{"formula": "ScGeSe3", "sg": "Cmc21, #36", "xc": "DFT-r2SCAN", "computed band gap [eV]": 0.00}
{"formula": "GdBiO3", "sg": "R-3", "xc": "DFT-r2SCAN", "bulk modulus B [GPa]": 75}
{"formula": "YSc2Al", "sg": "Immm, #71", "xc": "the RPA on a reaction (on r²SCAN's orbitals, with some energies from r²SCAN)", "remark": "from its rivals", "RPA-calculated energy liberated on incorporation of N2 [eV per molecule]": 8.39}
{"formula": "Ti5CuSb3 (11-22)", "sg": "P63/mcm, #193", "xc": "DFT-r2SCAN", "surface energy γ [J/m2]": 1.45}
{"formula": "Sr2Te3", "sg": "P-1, #2", "xc": "r²SCAN+rVV10", "net magnetization [μB per atom]": 0.00}
{"formula": "FeTiSbO6", "sg": "P42nm, #102", "xc": "r²SCAN+U", "net magnetization [μB per atom]": 0.00}
{"formula": "CdSiAsP", "sg": "Cc, #9", "xc": "DD-RSH-CAM with spin-orbit coupling", "computed band gap [eV]": 1.82}
{"formula": "C18H10O3NSF5", "sg": "P21, #4", "xc": "HSE06+D3", "computed lowest direct bandgap [eV]": 4.16, "D_calc [g/cm³]": 1.71, "E_hull (compound itself excluded from the hull) [meV/atom]": 375}